CH adsorbed on Si-terminated TiSi2(111) (Strukturbericht C54) was studied in rev-vdW-DF2 (remark: this method missed its lab check), where its formation energy referenced to gas-phase CH4 and H2 equals 1.10 eV.

Within B2GP-PLYP-D3(BJ)//ωB97X-D3(BJ), the gas-phase ion-pair formation e⁻ + GeCl2(PMe3) → GeCl(PMe3)⁺ + Cl⁻ + e⁻ (remark: not checked against measurements) is found to have a 0 K thermochemical limit for the reaction of 6.47 eV.

the reaction CHNH2* → CHNH* + H* on Al/Ni-terminated NiAl(110) was studied in harmonic transition-state theory on r²SCAN+rVV10//rev-vdW-DF2 (remark: the same calculation in rev-vdW-DF2 missed its lab check on barriers), where its log10 k_f(200 °C) in s⁻¹ equals 3.9, its log10 k_f(300 °C) in s⁻¹ equals 5.6, its log10 k_f(400 °C) in s⁻¹ equals 6.8 and its log10 of the reverse rate coefficient in s⁻¹ per surface site at 300 °C, for unit coverages of the reacting species equals 0.2.

Within LAK on r²SCAN geometries, an In atom (neighbours O at 2.01, 2.05 and 2.08 Å; nearest metal In at 3.11 Å; 1.6 Å from the defect) at an O vacancy (charge +1; the missing O was bonded to 3 In and 1 Zn; nearest metals In at 1.6 Å, In at 2.0 Å, In at 2.8 Å, Zn at 2.8 Å and Zn at 3.3 Å) in low-density a-InGaZnO4 (ρ = 5.24 g/cm³) (remark: a learned potential made the glass; this form is never the stable one in HSE06) is found to have a s-like net spin within the atom's PAW radius of 0.047 electrons, a p-electron spin moment of the atom within its PAW sphere of 0.071 electrons and a net spin of d character in the atom's projector augmented-wave sphere of 0.012 electrons.

Within DFT-LDA, t-HfO2 (space group P42/nmc) co-doped with 12.5% Al and 6.25% Ge on cation sites plus 3.12% compensating V_O per O site (fully relaxed Hf26Al4Ge2O62 supercell, one special quasi-random structure) (remark: not checked against measurements; the tetragonal cell is distorted, and is tetragonal only on average) is found to have a mean electronic dielectric constant of 4.86.

Within r²SCAN+rVV10 with spin–orbit coupling, free-standing monolayer 1T-ZrS2 (remark: such values missed their lab check) is found to have a valence-band-maximum energy with respect to the vacuum level of -6.76 eV.

the surface reaction Si2H6_ads → SiH3SiH2_ads + H_ads on Rh(111) with 9.9 × 10¹⁴ cm⁻² of preadsorbed Si (1.01 nm² of surface per periodic cell) was studied in r²SCAN+rVV10//rev-vdW-DF2 (remark: the same calculation in rev-vdW-DF2 missed its lab check on clean surfaces' barriers; the slab's lower magnetic state isn't used), where its activation energy (E_a) relative to the adsorbed reactant state equals 0.16 eV, its transition-state energy relative to the separately adsorbed products equals 1.58 eV and its transition-state energy referenced to the vapor-phase reactant equals -0.24 eV.

Within r²SCAN, an O atom (bonded to 2 In and 1 Zn; to 3 In and 1 Zn without the defect; 2.98 Å from the defect) at interstitial H (charge +1; as a hydroxyl; nearest metals Ga at 2.5 Å, In at 2.6 Å, In at 2.6 Å, Zn at 2.8 Å and In at 2.9 Å) in amorphous oxide with a metal composition of In:Ga:Zn = 2:1:1 (remark: not checked against measurements; a learned potential made the glass; without the cell's charged background, about 0.2 eV higher per unit of positive charge; with the core hole its sign may differ) is found to have an initial-state O 1s core-level binding energy shift relative to the O average in the defect-free film of -0.74 eV and an initial-state O 1s core-level binding energy shift relative to the same atom in the defect-free structure of -0.68 eV.

Within r²SCAN + T-matrix and Boltzmann transport, Mo on Si's site in 4H-SiC (space group P63mc) (4H polytype, quasi-cubic (k) Si site, neutral, 2 unpaired electrons, 1e20 defects/cm³) (remark: this method missed its lab check; leaves out scattering by the defect's spin or reorientation) is found to have an average inverse phonon lifetime due to defects at 2 THz of 0.99 ns⁻¹, an average inverse phonon lifetime due to defects at 3 THz of 18 ns⁻¹, an average inverse phonon lifetime due to defects at 4 THz of 260 ns⁻¹, an average inverse phonon lifetime due to defects at 6 THz of 110 ns⁻¹, an average inverse phonon lifetime due to defects at 8 THz of 72 ns⁻¹ and an average inverse phonon lifetime due to defects at 12 THz of 73 ns⁻¹.

B on Al's site next to O on N's site in wurtzite AlN (space group P63mc) (in its lowest form at each charge) was studied in r²SCAN (remark: not checked against measurements), where its minimum principal component of the elastic dipole tensor, charge state +1, Fermi level at the valence band maximum (positive for expansion) equals -17.0 eV, its second-largest principal value of the elastic dipole tensor P_ij at q = +1 with the Fermi level at the valence band edge (positive sign for expansion) equals -10.6 eV and its maximum eigenvalue of the elastic dipole tensor P_ij for q = +1 and E_F = E_VBM (positive = expansive) equals -0.7 eV.

the gas-phase dissociative electron attachment e⁻ + Zn(CH2SiMe3)Cl → ZnCl⁻ + CH2SiMe3 was studied in ωB97M-V//ωB97X-D3(BJ) (remark: not checked against measurements), where its 0 K thermochemical limit for the reaction equals 1.10 eV.

Within r²SCAN+rVV10, a lone rhodium (Rh) atom on free-standing pristine monolayer h-BN, lattice stretched 6% in both in-plane directions (at the top of the penetration barrier) is found to have an E_def of the sheet of 7.52 eV.